DFT results

r2SCAN+rVV10 predicts that InPuSn2Br8 in P2/m has an effective hole mass parallel to b of 0.60 m₀, a m$_{h}$* at 3° from [101] of 0.65 m₀ and a m$_{h}$* at 5° from [10$\bar{1}$] of 1.8 m₀.